Calculated properties

| crystal | symmetry | case | functional | N(E) within ~0.2 eV of E<sub>F</sub> [states/eV per atom] |
|---|---|---|---|---|
| orthorhombic NbRuP (001) | #62 | thickness t = 10.7 Å | r2SCAN | 0.565 |